With PBEsol, we obtain for Al3As2Sb (I-4m2) (remark: doubtful) an effective mass of electrons of 0.33 m0.
Calculations on Ti2InC (P63/mmc) with PBE+SOC yield a N(E) within ~0.2 eV of EF of 0.310 states/eV per atom.